DFT results

Formula & System & Theory & Remark & Result \\
\hline
model native oxide of W: a-WO$_{3}$, 4.1 OH nm⁻² & reaction [C2H3O2]* + Hf(NMe2)4 → NMe2* + [C2H3O2]Hf(NMe2)3 (Hf(NMe2)4 = tetrakis(dimethylamido)hafnium) at a full inhibitor layer of acetic acid (bound by AcOH + OH* → C2H3O2* + H2O; 3.4 per nm²), 1.46 nm² surface unit cell, gas-phase pressure of 10 Pa & transition-state theory on HSE06-D3(BJ)//r²SCAN+rVV10 & not checked against measurements; from a constrained structure, not a true saddle; its electronic state is in doubt; may be too low, as electrons probably enter the slab's coarsely sampled conduction band; one patch of a glass that a learned potential made; with estimated vibrations & log10 of the net rate per site in s⁻¹ at 150 °C, ignoring competing reactions -13.7; log10 of the net rate per site in s⁻¹ at 250 °C, ignoring competing reactions -12.2; log10 of the net rate per site in s⁻¹ at 350 °C, ignoring competing reactions -11.1 \\
the reaction NH3* + F* → NH2* + HF* on Mo(110) precovered with 7.1 F per nm² & 1.12 nm² cell & harmonic transition-state theory on optB88-vdW//rev-vdW-DF2 & the same calculation in rev-vdW-DF2 missed its lab check on clean surfaces' barriers; the layer rearranges into a higher form than its reference, and a lower one may exist & log10(k$_{f}$/s⁻¹) at 200 °C, per site at unit coverages 3.0; log10(k$_{f}$/s⁻¹) at 300 °C, per site at unit coverages 4.8; log10(k$_{f}$/s⁻¹) at 400 °C, per site at unit coverages 6.0 \\